Computed values

We ran HSE06 on r²SCAN geometries on an In atom (bonded to 6 O; 3.83 Å from the defect) at interstitial H (charge -1; as H on metal; nearest metals In at 1.8 Å, Ga at 1.9 Å, Ga at 2.5 Å, Ga at 2.8 Å and In at 3.8 Å) in amorphous phase of InGaZnO4 (3 K/ps quench) (remark: such values missed their lab check, which had only other elements; a learned potential made the glass; usually not the lowest form at this charge; includes a lasting rearrangement of the glass) and found that its ¹¹⁵In nuclear quadrupole coupling constant (C_Q) is 204 MHz.
When dissociative ionization of gaseous TeHBr into TeH + Br⁺ + 2 e⁻ by electron impact is calculated with PBE0-D3(BJ)//ωB97X-D3(BJ) (remark: not checked against measurements), the 0 K thermochemical limit for the reaction is 13.84 eV.
When gaseous BMe(NMe2)2 (name: bis(dimethylamino)(methyl)borane) is calculated with ωB97M-V//ωB97X-D3(BJ), the ΔE for cation relaxation from the neutral equilibrium structure is -0.14 eV.
When Cu2ZrIn (Fm-3m) (r2SCAN structure) is calculated with r²SCAN + Boltzmann transport with a constant relaxation time (remark: this method missed its lab check on Hall coefficients for a constant mean free path), the 295 K ordinary Hall coeff. (low field, − for electrons, + for holes) is -2.42 ×10⁻¹⁰ m³/C.
We ran PBE0-D3(BJ) on r²SCAN+rVV10 geometries on the reaction P-O + HF → P-F + H-O of one molecule with one P-O bond in BPSG (Si28B6P4O75 model, Si:B:P = 14:3:2) (at one 1.57 Å bond picked as typical, with the attacked P bonded to 4 O, and the leaving O to 1 P and 1 Si at an angle of 134° to the bond) (remark: the glass is a bond-switching model) and found that its calculated band gap at Γ of the host cell before the molecule is added is 7.81 eV, its calculated reactant-state energy gap of the cell at the Gamma point (molecule alongside) is 7.78 eV and its calculated product-state energy gap of the cell at the Gamma point is 7.76 eV.
When an O atom (neighbours Ga at 1.88 Å (which has 4 O), Zn at 2.17 Å (4 O), In at 2.20 Å (6 O), In at 2.23 Å (5 O); 2.69 Å from the defect) at an O vacancy (charge +2; the missing O was bonded to 3 In and 1 Ga; nearest metals Ga at 2.1 Å, In at 2.5 Å, In at 2.5 Å, In at 2.7 Å and In at 3.3 Å) in amorphous In-Ga-Zn-O (In:Ga:Zn = 3:1:1) (1 eV broadening, energy scale calibrated to ZnO's measured peak) is calculated with r²SCAN with half a core hole (remark: not checked against measurements; a learned potential made the glass), the X-ray absorption cross-section σ at O K-edge peak 1 of 3 is 1.08 Mb, the absolute height of the 2nd of 3 peaks in the oxygen K-edge absorption spectrum is 1.01 Mb and the σ_peak (O K-edge XAS, peak 3 of 3) is 0.48 Mb.
We ran transition-state theory on HSE06-D3(BJ)//r²SCAN+rVV10 with a CCSD(T) cluster correction on the reaction C2H4(g) → C2H4* (addition to dangling bonds; one C atom bonds to each site) at the two atoms of one dimer (bare Si and bare Si) on otherwise hydrogen-terminated Si(001) 2x1 surface (2.36 nm² cell) (remark: r2SCAN+rVV10 missed its lab check on barriers) and found that its log10 r (r in s⁻¹ per free site), from the gas phase at 1 Torr and 400 °C is 3.7, its log10 r (r in s⁻¹ per free site), from the gas phase at 1 Torr and 600 °C is 3.4, its log10 r (r in s⁻¹ per free site), from the gas phase at 1 Torr and 800 °C is 3.2, its log10 r (r in s⁻¹ per free site), from the gas phase at 1 Torr and 1000 °C is 3.1, its log10(k/s⁻¹) from the adsorbed state at 400 °C is 11.1 and its log10(k/s⁻¹) from the adsorbed state at 600 °C is 11.4.
We ran r²SCAN on r²SCAN+rVV10 geometries on one HCl molecule in organosilicate glass (SiCOH) with CH3/Si = 1/3 (Si30C10O55H30 model) (at one cell's lowest site, centred 2.72 Å from the nearest atom of the undisturbed glass, closest contact H to O 1.79 Å) (remark: not checked against measurements; the glass is a bond-switching model) and found that its insertion energy (from the gas phase, negative when bound) is -0.25 eV.